First-principles data

According to r²SCAN, Y2BiO2 (I4/mmm) has a transparency bandwidth above the lowest plasmon energy of 0.42 eV, a spectral bandwidth of optical hyperbolicity of 1.97 eV, a CIELAB chroma of 48, a CIE 1976 lightness (L*) of 70, a CIE a* of 25 and a color coordinate b* of 41. At the r²SCAN level, CrSiP2ON5 (Cm) shows an elastic shear modulus of 189 GPa and a Young's modulus E of 456 GPa. According to HSE06, Li2Ge2Te3 (R-3m) has a calculated energy band gap of 1.55 eV. According to r2SCAN+rVV10, V7SbO20 (P4/n) (remark: without LO-TO splitting) has a highest-frequency Γ mode without LO–TO splitting of 1047 cm^-1. At the HSE06+D3 level, TcN (F-43m) shows a calculated minimum direct band gap of 0.73 eV, a mass density of 8.18 g/cm^3 and a decomposition energy ΔE_d (compound minus competing phases) of 331 meV atom⁻¹. At the HSE06 level, hexagonal Gd2O3 (P-3m1) shows a maximum local magnetic moment of 6.85 μB, a saturation magnetization of 0.00 T and an energy of the lowest non-ferromagnetic order relative to the ferromagnetic state of -3 meV per magnetic atom. At the HSE06 level, LaBa2As2Cl (P-3m1) shows an enthalpy of formation of -1.84 eV per atom. At the HSE06 level, CdAg4Si2Te7 (C2) shows a calculated minimum direct band gap of 1.17 eV. According to r2SCAN+rVV10, Sc2C3N6 (R-3c) has a mass density of 2.38 g/cm^3, a decomposition energy ΔE_d (compound minus competing phases) of -56 meV atom⁻¹ and a cohesive energy of 6.38 eV per atom. At the r²SCAN level, the (0001) surface of Ba2MgF6 (P-3m1) shows an E_vac − E_VBM of 6.97 eV. According to r²SCAN, SiC (Cmc21) has an elastic shear modulus of 190 GPa and a Young's modulus E of 443 GPa. When SiC (alpha, P63mc) is measured, the shear modulus is 178 GPa (ceramic, 298 K, sintered, >98 wt% SiC, bulk density 3.14-3.18 g/cm3). When SiC (hexagonal, P63mc) is measured, the Young's modulus is 400 GPa. According to r2SCAN+rVV10, Y4N3S (R-3m) has an enthalpy of formation of -2.10 eV per atom. At the r²SCAN level, VB (I41/amd) shows an elastic shear modulus of 245 GPa and a Young's modulus E of 573 GPa. According to r2SCAN+rVV10, SnAgPdMg2Sb (Pmm2) has a volume per atom of 21.5 Å^3/atom. According to Boltzmann equation in the hybrid HSE06, Ga2YLuBa4O10 (P-1) (temperature: 300) has an average lattice thermal conductivity at 300 K from the Boltzmann transport equation (HSE06) of 1.83 W m-1 K-1, a phonon thermal conductivity κ_ph in the direction where it is lowest, from the Boltzmann equation with HSE06 at 300 K of 1.54 W m-1 K-1, a max-to-min anisotropy ratio of the phonon thermal conductivity at 300 K from HSE06 BTE calculations of 1.32, a mode-averaged phonon linewidth normalized by frequency at 300 K with the HSE06 hybrid functional of 3.9 % and a coherence fraction κ_C/κ_L at 300 K (HSE06, BTE) of 23.83 %. At the r2SCAN+rVV10 level, VTaO5 (P4/n) shows a bulk modulus B of 61 GPa. According to Meep, on r2SCAN, Ni6La6P16S (R3m) has a wire-grid PER at 248 nm of 34.5 dB and a 248 nm transmittance as a wire-grid polarizer of 44 %. At the r²SCAN level, AlMg2F7 (C2/m) shows a total magnetic moment per atom of 0.00 μB per atom. At the r²SCAN level, the (001) surface of LiCaCuSiS4 (I-4) shows a surface energy σ of 0.41 J/m^2. According to r²SCAN, SnBiTe (P-3m1) has an elastic shear modulus of 29 GPa and a Young's modulus E of 71 GPa. At the r²SCAN level, TlIn2Se4 (Fd-3m) shows a volume per atom of 29.0 Å^3/atom. At the r²SCAN level, Ni3PH (R-3c) shows a mass density of 7.61 g/cm^3, a decomposition energy ΔE_d (compound minus competing phases) of 144 meV atom⁻¹, a cohesive energy of 4.14 eV per atom and a DOS(E_F) of 0.47 per eV per atom. According to HSEsol, Sn3Ag3Ge2Sb6 (I-43m) has a volume per atom of 28.3 Å^3/atom. At the r²SCAN level, the PtW (111) surface (Pmma) shows a surface energy σ of 2.84 J/m^2. At the perturbation theory (r2SCAN) level, AuZnCuSiTe4 (I-4) (temperature: 600, bands: hse06, carriers: electrons, doping: 19) shows an AMSET input high-frequency relative permittivity of 12.2. At the r²SCAN level, the (001) surface of Nd14Cu2P6S7 (Pmmm) shows a surface energy σ of 0.55 J/m^2. According to r2SCAN+U, V2Hf4O13 (Ima2) has a calculated minimum direct band gap of 1.56 eV. According to r²SCAN, BeNiSi (P42/mmc) has a mass density of 4.48 g/cm^3, a cohesive energy of 4.59 eV per atom and a DOS(E_F) of 0.375 per eV per atom. At the Boltzmann equation in r2SCAN level, phe-BeP2N4 (temperature: 300, grain: 20) shows a mean κ_lat at T = 300 K obtained by solving the phonon Boltzmann equation with r2SCAN force constants of 93.01 W m-1 K-1, a lattice contribution to the thermal conductivity along the least conducting axis at 300 K, calculated by solving the BTE with the r²SCAN functional of 78.21 W m-1 K-1, a highest-to-lowest directional ratio of lattice thermal conductivity κ_l at 300 K obtained by solving the BTE with r2SCAN force constants of 1.57, a mean ratio of phonon line width to phonon frequency at 300 K (DFT-BTE, r2SCAN) of 0.22 %, a wave-like tunneling fraction of the lattice thermal conductivity at 300 K from the Boltzmann transport equation with r2SCAN of 0.83 % and an average lattice thermal conductivity at 300 K for a grain size of 20 nm (r2SCAN) of 10.7 W m-1 K-1. According to HSE06, Bi2BaO4 (C2/m) has a calculated minimum direct band gap of 3.74 eV and a calculated E_g^SOC of 3.57 eV. According to r2SCAN+U, Zn2Ni3O8 (P4332) has an elastic shear modulus of 55 GPa and a Young's modulus E of 149 GPa. At the r²SCAN level, Ca3Hg3Sb4 (I-43d) shows an enthalpy of formation of -0.61 eV per atom.